Compound  Case  Theory  Remark  Result
amorphous Si-O-C network in which 9% of the atoms are C and none are H (model stoichiometry Si42C10O64)  reaction Si-O + HBr → Si-Br + H-O of one molecule with one Si-O bond, single site chosen for a low-energy transition state: bond length 1.65 Å, Si under attack with 3 O and 1 C neighbors, departing O with 2 Si neighbors and a bond angle of 92°  transition-state theory on r²SCAN+rVV10  not checked against measurements; the glass is a bond-switching model; may be several orders of magnitude too high; the highest of 2 saddles; no tunnelling or back reaction  log10(k/s⁻¹) at 25 °C, with the molecule already next to the bond 3.9; log10 of the reaction rate per bond in s⁻¹ at 25 °C, in equilibrium with the gas at 1 bar 3.9
step from cyclo[CCHCHCHCHCH]* and O* (initial state) to cyclo[CCCHCHCHCH]* and OH* (final state) on the Rh(100) facet  -  RPBE//rev-vdW-DF2  -  activation energy relative to the separately adsorbed reactants 0.93 eV